First-principles data

[r2SCAN+rVV10] W on Cu(111)-supported pseudomorphic bilayer Zn (one adatom) (remark: functionals disagree on its spin; the added element's arrangement is assumed): nearest-neighbor Zn distance at the saddle point of the minimum-barrier hop = 2.58 angstrom, vertical distance above the clean surface's outermost atom at the saddle of the minimum-barrier hop = 1.90 angstrom, q_Bader(TS), lowest-barrier hop = 0.06 e, absolute value of the Hirshfeld-projected spin moment on the adatom, easiest-hop TS = 3.18 μB